[transition-state theory on CCSD(T)//PBE0-D3(BJ)] the gas-phase reaction Sr(Me-amd)2 + H2O → Sr(OH)(Me-amd) + HMe-amd, Me-amd: N,N'-dimethylacetamidinato (remark: not checked against measurements; the saddle lies below the separated products; the reactants first form a complex; the barrier from the reactants' complex may be much higher): common logarithm of the pseudo-unimolecular rate constant in s⁻¹ at 200 °C with the co-reactant at 100 Pa = 4.5, common logarithm of the pseudo-unimolecular rate constant in s⁻¹ at 300 °C with the co-reactant at 100 Pa = 5.4, common logarithm of the pseudo-unimolecular rate constant in s⁻¹ at 400 °C with the co-reactant at 100 Pa = 6.0
[RPBE + harmonic transition-state theory on rescaled r²SCAN geometries and vibrations] niobium(III) nitride in No. 187, interstitial H (Hᵢ) diffusion, over-barrier hopping only, along [001], where diffusion is fastest (remark: not checked against measurements): log₁₀ D (D in m²/s) at 100 °C = -22.3, log₁₀ D (D in m²/s) at 400 °C = -14.7, log₁₀ D (D in m²/s) at 800 °C = -11.1, Arrhenius activation energy E_a of diffusion at 400 °C = 1.27 eV, log10 of the diffusion pre-exponential factor D_0 (m²/s) at 400 °C = -5.2
[B2GP-PLYP-D3(BJ)//ωB97X-D3(BJ)] the gas-phase ion-pair formation e⁻ + GeH2(CF3) → GeH2⁺ (as loosely held pieces) + CF3⁻ + e⁻ (remark: not checked against measurements): thermochemical threshold at 0 K = 9.17 eV
[rev-vdW-DF2] reaction Mo(NH3)(Cp)* → Mo(NH2)(Cp)* + H* on Mo/N-terminated β-Mo2N(001): transition-state N–H bond length for the bond being broken = 1.30 Å, absolute value of the transition-state imaginary frequency, frozen slab = 1055 cm^-1, net adsorbate charge at the transition state from Bader analysis = -0.14 e, ZPE(TS) − ZPE(reactant state) = -0.16 eV
[HSE06 on r²SCAN+rVV10 geometries] AlN:Ca,Ta (4.17 and 2.08 cat%, respectively), layered hexagonal structure with the layers fixed flat, fully relaxed, single Al₄₅Ca₂TaN₄₈ SQS (remark: this method missed its lab check): calculated band-gap energy (counting any defect levels) = 3.34 eV
[r²SCAN+rVV10] bare TiN(100), full inhibitor layer of (dimethylamino)trimethylsilane (bound by SiMe3(NMe2) → SiC5H14N* + ½ H2), 1.78 nm² cell, 2.2 molecules per nm² (remark: its electronic state is in doubt; this layer may not form): diameter of the largest gap after removing the most weakly bound molecule = 5.3 Å, θ_vdW = 0.92, largest pinhole diameter = 1.5 Å, ⟨z_top⟩ of the adsorbed molecules relative to the surface = 5.5 Å
[r²SCAN-D4//ωB97X-D3(BJ)] the gas-phase ligand exchange MoO2Cl2 + Zn(C2H5)2 → MoO2(C2H5)Cl + Zn(C2H5)Cl (remark: not checked against measurements): enthalpy of the singlet transition state relative to the separated reactants at 298 K = -3.2 kJ mol⁻¹
[HSE06] polar orthorhombic (Pca2_1) ZrO₂, Y on 6.25% of cation sites, Ga on 6.25% of cation sites, compensating O vacancies on 3.12% of O sites, fully relaxed, single Zr₂₈Y₂Ga₂O₆₂ SQS (remark: not checked against measurements; the polar phase is strongly distorted): average ion-clamped dielectric constant ε_∞ = 4.53
[RPBE//rev-vdW-DF2] elementary step CH₃CH(CH₃)OH* → CH₃CH(CH₃)O* + H* on EtCp-covered Ru(0001) (1.9 EtCp nm⁻²), cell cross-section 1.59 nm^2 (remark: the reactant is unbound in this method, so this means little): E_a from the adsorbed reactant = 0.67 eV
[r²SCAN+rVV10] amorphous SiO₂ with 4.1 OH/nm², MoO2Cl2 adsorbed on a full inhibitor layer of CF3COOH (bound by CF3COOH + OH* → C2O2F3* + H2O; 3.4 per nm²), less one molecule per cell,, simulation cell cross-section 1.45 nm² (remark: not checked against measurements; one patch of a glass that a learned potential made; the slab has a lower form): non-dissociative adsorption energy (negative if bound) = -0.73 eV
[HSE06 on r²SCAN+rVV10 geometries] polar orthorhombic (Pca21) ZrO2 with Al on 6.25% of the cation sites and F on 3.12% of the anion sites, stress-free, one quasi-random Zr30Al2O62F2 cell, uniform polarization reversal with oxygen crossing the cation planes, through Pbcm (remark: not checked against measurements): polarisation switching barrier = 155.1 meV per formula unit
[r²SCAN] amorphous In-Ga-Zn oxide (In:Ga:Zn = 2:1:1), O atom (bonded to 2 In and 1 Ga; 2.76 Å from the defect) at an O vacancy holding one H (charge -1; as H on metal; the missing O was bonded to 3 In and 1 Ga; nearest metals In at 1.8 Å, In at 2.4 Å, Ga at 2.6 Å, In at 3.5 Å and In at 3.6 Å) (remark: such values missed their lab check; a learned potential made the glass; it may ionize in a larger cell; metals trap two of the electrons, and in HSE06 such forms are almost never as stable as charge +1; includes a lasting rearrangement of the glass): ¹⁷O QCC (C_Q) = 4.47 MHz, EFG tensor asymmetry = 0.65
[ωB97M-V/C-PCM//B3LYP-D4] the aqueous cleavage of the Si-Si bond of SiH-Si across the dimer of a nine-atom cage cut from Si(100) and capped with H (a cluster model of silicon) by F⁻, 3 further explicit waters, etchant at 1 mol/L, associative path (remark: this method missed its lab check; the change with temperature is unreliable): log10 k (Eyring, per bond, k in s⁻¹, 80 °C, 1 M etchant) = -0.5
[r²SCAN on rescaled PBEsol geometries] cobalt metal in No. 225, isolated 1.73 nm thick (100) slab, at 300 K, for charge transport in the [001] direction in a slab of 10 atomic planes (remark: not checked against measurements): ballistic Landauer conductance per width = 27.3 G₀/nm, area-normalized ballistic conductance = 1.21 ×10¹⁵ S/m², area-normalized ballistic conductance relative to bulk = 0.958, relative conductivity σ/σ_bulk (constant-τ approximation, same τ for both) = 0.904, majority-spin ballistic conductance fraction G_maj/(G_maj + G_min) = 43 %
[optB88-vdW//rev-vdW-DF2] reaction Si(CH3)(N(C(CH3)(NCH3))(CH3))* → Me-amd* + SiCH3* on Ni(111), Me-amd: N,N'-dimethylacetamidinate (remark: the same calculation in rev-vdW-DF2 missed its lab check): E_a from the adsorbed reactant = 0.21 eV
[transition-state theory on optB88-vdW//r²SCAN+rVV10 (no better than guessing on published processes)] bare Ru(0001) versus methylated amorphous SiO₂ (a model of SiOCH), with 2.8 Si-CH₃ and 1.4 OH per nm², initial uptake of tricarbonyl(1,3-cyclohexadiene)ruthenium with no inhibitor, partial pressure of the precursor: 10 Pa (remark: r2SCAN+rVV10 missed its lab check on sticking probabilities; first steps on ideal surfaces, not a film's selectivity; one patch of a glass that a learned potential made; the limits are for a further step that takes 1 s or no time; the slab may have a lower form; this approach missed its lab check on selectivity; uptake on Ru(0001) may be too high): log10 uptake-rate ratio, Ru(0001) over SiOCH, at 150 °C (lower bound) = 11.7, log10 uptake-rate ratio, Ru(0001) over SiOCH, at 250 °C (lower bound) = 10.7, log10 uptake-rate ratio, Ru(0001) over SiOCH, at 350 °C (lower bound) = 10.0, upper estimate of log10 of the uptake rate on Ru(0001) relative to SiOCH at 150 °C = 13.3, upper estimate of log10 of the uptake rate on Ru(0001) relative to SiOCH at 250 °C = 12.6, upper estimate of log10 of the uptake rate on Ru(0001) relative to SiOCH at 350 °C = 11.4